First-principles data

monoclinic Li2Hf6Os5Cu2Sb6 (space group C2)
functional: HSE
calculated energy band gap: 0.8 eV

Al2GeTe2 (space group P-3m1), neutral Te vacancy
functional: r²SCAN+rVV10
total magnetic moment change ΔM upon vacancy formation: 0.00 μ_B

trigonal Sc2GaSiSe4 (space group P-3m1), neutral vacant selenium site, Se-rich conditions
functional: HSE
defect formation enthalpy ΔHf: 3.4 eV

orthorhombic Ca3SiO4(O2) (space group Pnma), treated as non-magnetic
functional: r²SCAN+rVV10
density: 3.16 g/cm^3
E_coh per atom: 5.84 eV atom⁻¹